{"formula": "clean C54-TiSi₂(001)", "case": "surface Ti atom (bonded to 8 Si, and to O of the adsorbate; 0.1 Å above the adsorbate-free surface's top heavy atom; one of 2 alike) beside intact adsorbed MoO2Cl2, coverage 0.64 per nm²", "xc": "r2SCAN ΔSCF on r2SCAN+rVV10 geometries", "remark": "its lab check passed, but had no case like this; the thin slab distorts; the surface is metastable, as it has a lower form; partly dissociated, with a bond stretched by over 18%; at best metastable, as a reacted form is lower", "core-level Ti 2p3/2 binding-energy shift (relative to the substrate's own line) [eV]": 0.82, "initial-state part of the Ti 2p3/2 shift (relative to the substrate's own line) [eV]": 0.95, "final-state (screening) part of the Ti 2p3/2 shift (relative to the substrate's own line) [eV]": -0.13}
{"formula": "clean TiN(100) surface", "case": "surface Ti atom (bonded to 5 N, and to O of the adsorbate; 0.2 Å above the adsorbate-free surface's top heavy atom) beside intact adsorbed acetone, coverage 0.86 per nm²", "xc": "PBEsol ΔSCF on r2SCAN+rVV10 geometries", "remark": "its lab check passed, but had no case like this", "core-level Ti 2p3/2 binding-energy shift (relative to the substrate's own line) [eV]": 0.65}